DFT results

compound	case	functional	remark	reorganization energy in charge state 0, from the optimized geometry of charge state -1 [eV]	Huang-Rhys parameter for charge state 0, from the relaxed geometry of charge state -1	effective harmonic phonon energy of the q = 0 potential energy curve in the 0/-1 configuration coordinate diagram [meV]	effective harmonic phonon energy of the q = -1 potential energy curve in the 0/-1 configuration coordinate diagram [meV]
baddeleyite-type HfO₂	Sn_Hf, net spin 0 μB at charge 0 and 1 μB at charge -1	DD-r2SCAN	one charge is never the lowest (negative U); such values missed their lab check	1.46	27	51	41